DFT results

| Formula | Symmetry | Case | Functional | Remark | Result |
|---|---|---|---|---|---|
| reaction Zn(Me-amd)* → Zn* + Me-amd* on Ru(0001) | - | Me-amd: N,N'-dimethylacetamidinate | RPBE//rev-vdW-DF2 | this method puts whole depositions too far uphill | reaction energy with each species adsorbed separately -0.38 eV |
| gaseous SnCl3(OtBu) | - | name: (tert-butoxo)trichlorotin | PBE0-D3(BJ)//ωB97X-D3(BJ) | not checked against measurements | vertical ionization potential 10.12 eV; vertical electron affinity 0.92 eV; adiabatic EA 2.17 eV; anion VDE 3.41 eV |
| clean Si(001)-(2×1) surface with one As substituted just below the reaction site | - | reaction PH3(g) → PH2* + H* (dissociative adsorption) at the two atoms of one dimer (bare Si and bare Si), 2.36 nm² simulation cell | transition-state theory on HSE06-D3(BJ)//r²SCAN+rVV10 | r2SCAN+rVV10 missed its lab check on barriers; its electronic state is in doubt | log10 of the rate constant in s⁻¹ from the adsorbed state at 1000 °C 9.4 |
| InGaZnO4 (amorphous, low density, 5.53 g/cm³) | - | O atom (bonded to 1 In, 2 Ga and 1 Zn; 3.73 Å from the defect) at an O vacancy (charge 0; the missing O was bonded to 1 In and 2 Ga; nearest metals Ga at 1.6 Å, In at 1.7 Å, Ga at 2.5 Å, Zn at 3.0 Å and Ga at 3.5 Å) | r2SCAN | such values missed their lab check; a learned potential made the glass | oxygen-17 quadrupolar coupling C_Q 2.01 MHz; asymmetry parameter of the nuclear quadrupole interaction 0.67 |
| a-In-Ga-O (cation ratio In:Ga = 2:1) | - | In atom (neighbours O at 2.06, 2.07, 2.15, 2.21 and 2.38 Å; nearest metal In at 3.19 Å; 2.61 Å from the defect) at an O vacancy (charge +2; the missing O was bonded to 3 In and 1 Ga; nearest metals Ga at 2.1 Å, In at 2.2 Å, In at 2.6 Å, In at 2.6 Å and Ga at 3.3 Å) | HSE06 ΔSCF on r²SCAN geometries | not checked against measurements; a learned potential made the glass; without the cell's charged background, about 0.2 eV higher per unit of positive charge | In 3d core-level shift (CLS) from the mean In binding energy in the pristine film 0.79 eV |
| Zr(NEtMe)4 adsorbed on Si(111), with one H on each top Si atom | - | molecularly adsorbed at 0.65 per nm² | r²SCAN+rVV10 | not checked against measurements | electronic adsorption energy ΔE_ads, exothermic negative -0.63 eV |
| VC | Fm-3m | H at an interstitial site, energetically preferred site, H with 1 neighboring C, referenced to H2 gas | RPBE on rescaled r²SCAN geometries | not checked against measurements; run without spin, though r2SCAN would give the crystal moments | solution energy E_sol excluding zero-point energy 1.71 eV; heat of solution with the ZPE correction calculated in r2SCAN 1.86 eV |
| gas-phase dissociation Te(OH)(OMe)⁺ → Te(OH)⁺ + OCH3 | - | - | ωB97M-V//ωB97X-D3(BJ) | not checked against measurements | D(0 K) 2.76 eV |
| tungstenite (WS2) | P63/mmc | substitutional Ge impurity at the W site | r²SCAN+rVV10 | the spin is unsure | no. of unpaired e⁻ (charge -1) 1; no. of unpaired e⁻ (charge -2) 0.0; Ge site-projected magnetic moment inside the PAW augmentation sphere, defect charge -1 0.01 Bohr magnetons |
| HfZrO4 | Pc | Ti on Hf's site, polar orthorhombic phase, Hf and Zr in alternate (001) planes, charge +2, spin 1, about C1 symmetry, nucleus: O with 2 Zr at 2.19 to 2.31 Å, 1 Ti at 2.21 Å and 1 O at 2.49 Å, with the most spin | r²SCAN on HSE06 geometries | a lower, rearranged state exists; in a test radical the isotropic part was over 25% off the all-electron value | a_iso(¹⁷O) -46.2 MHz; ¹⁷O anisotropic hfi parameter (A∥ − a)/2 -57.7 MHz |
| β-Si3N4(0001) with 6.0 NH2 and 6.0 NH per nm² | - | Cl atom (in CH3AlCl; bonded to Al; accepting 3 H bonds from N) of the adsorbed product of the step N-H* + AlMe2Cl → N-AlMeCl* + CH4, coverage 0.67 per nm² | r²SCAN ΔSCF on r²SCAN+rVV10 geometries | its lab check passed, but had no case like this; the product may have lower forms | Cl 2p3/2 core-level binding energy (CLBE, from the surface's pre-adsorption vacuum level, aligned to one measured peak) 202.64 eV |
| unpassivated GaN(10-10) surface | - | etch step (*N)2(*NCl)GaCl → the surface without it + GaCl(g) (GaCl leaving; once the site has reacted with 1 Cl2), lateral cell size: 0.99 nm² | r²SCAN+rVV10 | not checked against measurements; the product is barely a minimum | E_des of the gaseous product 3.10 eV |
| splitting of surface-bound AlH2(Me-amd) into AlH2 and Me-amd adsorbates on the (111) face of iridium | - | Me-amd: N,N'-dimethylacetamidinate | rev-vdW-DF2 | this method missed its lab check; a bond is so stretched that an adsorbate may be little more than its pieces | E_TS − E_IS, with the adsorbed reactant as initial state 0.65 eV |
| monoclinic HfO2 | - | F at an interstitial site, total spin moment of 2 μB in the +1 charge state and 1 μB in the 0 charge state, with a metastable structure in the +1 charge state | HISS | the same atoms are lower as another defect; from an extrapolated curve; such values missed their lab check | reorganisation energy λ for q = +1, starting at the q = 0 equilibrium geometry 1.31 eV; dimensionless Huang–Rhys coupling constant S for the defect relaxing in charge state +1 from its charge 0 geometry 43 |
| cleavage of the Si–N bond of the silicon nitride cluster model Si(NHSiH3)2(OH)-NHSiH3 by H3PO4 in aqueous solution | - | extra explicit waters: 3, etchant: 1 M, mechanism: associative | ωB97M-V/SMD//B3LYP-D4 | this method missed its lab check | electronic energy of the pre-reaction complex with respect to the separated reactants -47.1 kJ/mol; electronic energy of adduct IM1 with respect to the separated reactants -69.3 kJ/mol; TS2 electronic energy (H transfer, vs. free reactants) -54.3 kJ/mol; electronic energy of the second intermediate (adduct) relative to the isolated reactants -75.8 kJ/mol; ΔE_el of the Si–N bond-breaking transition state TS3 vs. separated reactants -58.8 kJ/mol; electronic energy of the post-reaction complex with respect to the separated reactants -104.3 kJ/mol |
| NiSi2 | Fm-3m | Ti on Si's site | LAK + defect scattering theory | not checked against measurements; the real crystal may never be dilute in its defects | residual resistivity increase per at.% of defects, dilute limit 18.2 μΩ cm per at.% |